First-principles data

r2SCAN meta-GGA predicts that Au_Pt in pyrite-type PtN2 (1/8 substitution) has a computed widest gap near the Fermi level of 0.649 eV and a computed gap between filled and empty levels of 0.000 eV.